First-principles data

Within DFT-LDA, Y-doped wurtzite GaN with Y on 8.33% of cation sites ((0001)-oriented film at +3% biaxial strain, single Ga₄₄Y₄N₄₈ special quasirandom structure) (remark: the same calculation in r2SCAN+rVV10 missed its lab check) is found to have an in-plane optical dielectric constant (perpendicular to c) of 6.18 and a high-frequency dielectric constant parallel to the c axis of 6.14.

Within DFT-LDA, Be and Zr co-doped wurtzite AlN (12.5% and 12.5% of cation sites, respectively) (no applied stress, one SQS realization with cell contents Al₃₆Be₆Zr₆N₄₈) (remark: the same calculation in r2SCAN+rVV10 missed its lab check) is found to have an in-plane optical dielectric constant (perpendicular to c) of 5.21 and a high-frequency dielectric constant parallel to the c axis of 5.47.

B-doped wurtzite AlN with B on 16.7% of cation sites ((0001)-oriented film at -2% biaxial strain, single Al₄₀B₈N₄₈ special quasirandom structure) was studied in r²SCAN (remark: the same calculation in r2SCAN+rVV10 missed its lab check), where its in-plane optical dielectric constant (perpendicular to c) equals 4.27 and its high-frequency dielectric constant parallel to the c axis equals 4.58.

Within GGA-PBEsol, Mg and Hf co-doped wurtzite AlN (8.33% and 8.33% of cation sites, respectively) ((0001)-oriented film at -3% biaxial strain, single Al₄₀Mg₄Hf₄N₄₈ special quasirandom structure) (remark: the same calculation in r2SCAN+rVV10 missed its lab check) is found to have an in-plane optical dielectric constant (perpendicular to c) of 4.86 and a high-frequency dielectric constant parallel to the c axis of 5.19.

Within HSE, wurtzite ZnO with Na on 4.17% of the cation sites and Al on 4.17% of the cation sites (stress-free, one quasi-random Zn44Na2Al2O48 cell) (remark: the same calculation in r2SCAN+rVV10 missed its lab check) is found to have an in-plane optical dielectric constant (perpendicular to c) of 3.61 and a high-frequency dielectric constant parallel to the c axis of 3.66.

Within DFT-LDA, Ca-doped wurtzite ZnO with Ca on 8.33% of cation sites (no applied stress, one SQS realization with cell contents Zn₄₄Ca₄O₄₈) (remark: the same calculation in r2SCAN+rVV10 missed its lab check) is found to have an in-plane optical dielectric constant (perpendicular to c) of 4.72 and a high-frequency dielectric constant parallel to the c axis of 4.80.

Within DFT-LDA, wurtzite AlN with Dy on 8.33% of the cation sites (stress-free, one quasi-random Al44Dy4N48 cell) (remark: the same calculation in r2SCAN+rVV10 missed its lab check) is found to have an in-plane optical dielectric constant (perpendicular to c) of 4.79 and a high-frequency dielectric constant parallel to the c axis of 4.98.

Within DFT-LDA, Sc-doped wurtzite AlN with Sc on 41.7% of cation sites ((0001)-oriented film at +2% biaxial strain, single Al₂₈Sc₂₀N₄₈ special quasirandom structure) (remark: the same calculation in r2SCAN+rVV10 missed its lab check) is found to have an in-plane optical dielectric constant (perpendicular to c) of 5.68 and a high-frequency dielectric constant parallel to the c axis of 6.20.

Y-doped wurtzite AlN with Y on 16.7% of cation sites (no applied stress, one SQS realization with cell contents Al₄₀Y₈N₄₈) was studied in r²SCAN (remark: the same calculation in r2SCAN+rVV10 missed its lab check), where its in-plane optical dielectric constant (perpendicular to c) equals 4.70 and its high-frequency dielectric constant parallel to the c axis equals 4.83.

Within DFT-LDA, Gd-doped wurtzite Al₀.₈₃Sc₀.₁₇N with Gd on 16.7% of cation sites (no applied stress, one SQS realization with cell contents Al₃₂Sc₈Gd₈N₄₈) (remark: the same calculation in r2SCAN+rVV10 missed its lab check) is found to have an in-plane optical dielectric constant (perpendicular to c) of 5.66 and a high-frequency dielectric constant parallel to the c axis of 5.80.

wurtzite AlN with 8.33% La on the cation sublattice, the La atoms filling neighboring basal planes in turn (Al₄₄La₄N₄₈ supercell, cell shape and volume relaxed to zero stress) was studied in HSE (remark: the same calculation in r2SCAN+rVV10 missed its lab check), where its in-plane optical dielectric constant (perpendicular to c) equals 4.63 and its high-frequency dielectric constant parallel to the c axis equals 4.64.

wurtzite AlN with Lu on 8.33% of the cation sites (stress-free, one quasi-random Al44Lu4N48 cell) was studied in DFT-LDA (remark: the same calculation in r2SCAN+rVV10 missed its lab check), where its in-plane optical dielectric constant (perpendicular to c) equals 4.71 and its high-frequency dielectric constant parallel to the c axis equals 4.93.

Sc-doped wurtzite GaN with Sc on 25% of cation sites ((0001)-oriented film at +2% biaxial strain, single Ga₃₆Sc₁₂N₄₈ special quasirandom structure) was studied in DFT-LDA (remark: the same calculation in r2SCAN+rVV10 missed its lab check), where its in-plane optical dielectric constant (perpendicular to c) equals 6.17 and its high-frequency dielectric constant parallel to the c axis equals 6.31.

Zn and Si co-doped wurtzite Al₀.₇₅Sc₀.₂₅N (4.17% and 4.17% of cation sites, respectively) (no applied stress, one SQS realization with cell contents Al₃₂Sc₁₂Si₂Zn₂N₄₈) was studied in DFT-LDA (remark: the same calculation in r2SCAN+rVV10 missed its lab check), where its in-plane optical dielectric constant (perpendicular to c) equals 5.23 and its high-frequency dielectric constant parallel to the c axis equals 5.50.

Zn and Sn co-doped wurtzite AlN (12.5% and 12.5% of cation sites, respectively) (no applied stress, one SQS realization with cell contents Al₃₆Zn₆Sn₆N₄₈) was studied in r²SCAN (remark: the same calculation in r2SCAN+rVV10 missed its lab check), where its in-plane optical dielectric constant (perpendicular to c) equals 4.76 and its high-frequency dielectric constant parallel to the c axis equals 5.02.

wurtzite AlN with Be on 16.7% of the cation sites and Ti on 16.7% of the cation sites (stress-free, one quasi-random Al32Be8Ti8N48 cell) was studied in GGA-PBEsol (remark: the same calculation in r2SCAN+rVV10 missed its lab check), where its in-plane optical dielectric constant (perpendicular to c) equals 5.55 and its high-frequency dielectric constant parallel to the c axis equals 5.97.

Within DFT-LDA, Gd-doped wurtzite AlN with Gd on 8.33% of cation sites ((0001)-oriented film at +3% biaxial strain, single Al₄₄Gd₄N₄₈ special quasirandom structure) (remark: the same calculation in r2SCAN+rVV10 missed its lab check) is found to have an in-plane optical dielectric constant (perpendicular to c) of 4.90 and a high-frequency dielectric constant parallel to the c axis of 5.07.

B-doped wurtzite AlN with B on 4.17% of cation sites (no applied stress, one SQS realization with cell contents Al₄₆B₂N₄₈) was studied in r²SCAN (remark: the same calculation in r2SCAN+rVV10 missed its lab check), where its in-plane optical dielectric constant (perpendicular to c) equals 4.22 and its high-frequency dielectric constant parallel to the c axis equals 4.40.

Within GGA-PBEsol, Y-doped wurtzite AlN with Y on 16.7% of cation sites ((0001)-oriented film at 0% biaxial strain, single Al₄₀Y₈N₄₈ special quasirandom structure) (remark: the same calculation in r2SCAN+rVV10 missed its lab check) is found to have an in-plane optical dielectric constant (perpendicular to c) of 5.14 and a high-frequency dielectric constant parallel to the c axis of 5.31.

Within r²SCAN, Lu-doped wurtzite AlN with Lu on 16.7% of cation sites ((0001)-oriented film at -3% biaxial strain, single Al₄₀Lu₈N₄₈ special quasirandom structure) (remark: the same calculation in r2SCAN+rVV10 missed its lab check) is found to have an in-plane optical dielectric constant (perpendicular to c) of 4.60 and a high-frequency dielectric constant parallel to the c axis of 4.80.

Within DFT-LDA, hafnium-doped wurtzite AlN (6.25% of the cation sites) with 2.08% compensating cation vacancies ((0001)-oriented film at -1% biaxial strain, single Al₄₄Hf₃N₄₈ special quasirandom structure) (remark: the same calculation in r2SCAN+rVV10 missed its lab check) is found to have an in-plane optical dielectric constant (perpendicular to c) of 4.68 and a high-frequency dielectric constant parallel to the c axis of 4.92.

Ca and Zr co-doped wurtzite Al₀.₇₅Sc₀.₂₅N (4.17% and 4.17% of cation sites, respectively) (no applied stress, one SQS realization with cell contents Al₃₂Sc₁₂Zr₂Ca₂N₄₈) was studied in HSE (remark: the same calculation in r2SCAN+rVV10 missed its lab check), where its in-plane optical dielectric constant (perpendicular to c) equals 4.77 and its high-frequency dielectric constant parallel to the c axis equals 4.98.

Ca and Hf co-doped wurtzite GaN (12.5% and 12.5% of cation sites, respectively) (no applied stress, one SQS realization with cell contents Ga₃₆Ca₆Hf₆N₄₈) was studied in HSE (remark: the same calculation in r2SCAN+rVV10 missed its lab check), where its in-plane optical dielectric constant (perpendicular to c) equals 5.32 and its high-frequency dielectric constant parallel to the c axis equals 5.47.

Within DFT-LDA, Ca and Ta co-doped wurtzite AlN (33.3% and 16.7% of cation sites, respectively) (no applied stress, one SQS realization with cell contents Al₂₄Ca₁₆Ta₈N₄₈) (remark: the same calculation in r2SCAN+rVV10 missed its lab check) is found to have an in-plane optical dielectric constant (perpendicular to c) of 5.88 and a high-frequency dielectric constant parallel to the c axis of 6.20.